compound, space group, case, functional, remark, "orbital contribution to the transverse MR ratio (3-axis avg., B·λ = 100 T·nm) [%]", "orbital contribution to the transverse MR ratio (3-axis avg., B·λ = 1000 T·nm) [%]", ordinary (orbital) longitudinal magnetoresistance averaged over three axes at a field–mean-free-path product of 100 T nm [%], ordinary (orbital) longitudinal magnetoresistance averaged over three axes at a field–mean-free-path product of 1000 T nm [%]
Na2Au, No. 140, r2SCAN structure, LAK + Boltzmann transport with a constant mean free path, not checked against measurements, 2.3, 52, 1.3, 15
Pd5SnP, P4/mmm, r2SCAN structure, LAK + Boltzmann transport with a constant mean free path, not checked against measurements, 0.97, 36, 0.59, 18
TiP2 (titanium diphosphide), No. 62, "r2SCAN structure, axes b < a < c", LAK + Boltzmann transport with a constant mean free path, not checked against measurements, 2.4, 60, 0.94, 13
TaCr2, Fd-3m, r2SCAN structure, LAK + Boltzmann transport with a constant mean free path, not checked against measurements, 0.27, 14, 0.12, 6.0
Nb7B6C3, Cmmm, "r2SCAN structure, axes a < c < b", r2SCAN + Boltzmann transport with a constant mean free path, not checked against measurements, 5.8, 120, 2.7, 29
Pd2PbBi, No. 36, "r2SCAN structure, axes b < a < c", HSE06 + Boltzmann transport with a constant mean free path, not checked against measurements, 3.7, 67, 1.6, 22
RuSb, Pnma, "r2SCAN structure, axes b < a < c", r2SCAN with spin–orbit coupling + Boltzmann transport with a constant mean free path, not checked against measurements, 1.7, 42, 0.46, 12
CaCd2, No. 74, "r2SCAN structure, axes a < b < c", r2SCAN + Boltzmann transport with a constant mean free path, not checked against measurements, 3.3, 68, 1.7, 29
CrB-type tantalum monoboride, -, "r2SCAN structure, axes c < a < b", LAK + Boltzmann transport with a constant mean free path, not checked against measurements, 1.4, 50, 0.91, 27
Lu3BC3, No. 63, "r2SCAN structure, axes a < b < c", PBEsol + Boltzmann transport with a constant mean free path, not checked against measurements, 0.92, 33, 0.18, 3.0
damiaoite (PtIn2), -, r2SCAN structure, PBEsol + Boltzmann transport with a constant mean free path, not checked against measurements, 0.45, 17, 0.23, 10
Bi2PdO4, No. 108, r2SCAN structure, r2SCAN with spin–orbit coupling + Boltzmann transport with a constant mean free path, "not checked against measurements; it has a gap, or nearly one, in some functional, so may be no metal", 1.1, 50, 0.32, 5.0
C15 Laves phase BaPd2, No. 227, r2SCAN structure, HSE06 + Boltzmann transport with a constant mean free path, not checked against measurements, 2.2, 110, 0.35, 5.5
SrPdGe3, No. 107, r2SCAN structure, r2SCAN with spin–orbit coupling + Boltzmann transport with a constant mean free path, not checked against measurements, 1.5, 44, 0.69, 14
LiGe, I41/a, r2SCAN structure, LAK + Boltzmann transport with a constant mean free path, "not checked against measurements; its Fermi surface is small, so slight doping could change this greatly", 4.6, 240, 1.3, 15
NbNiGe, No. 62, "r2SCAN structure, axes b < a < c", PBEsol + Boltzmann transport with a constant mean free path, not checked against measurements, 2.1, 45, 1.3, 23